| compound | space group | system | method | near-Fermi-level density of states (DOS, window half-width ≈ 0.4 eV) [states/eV per atom] |
|---|---|---|---|---|
| trigonal Ta<sub>2</sub>Sn<sub>3</sub>Te<sub>10</sub> (tantalum tin telluride) | P-3m1, no. 164 | +1% (0001) biaxial strain | DFT-LDA | 0.587 |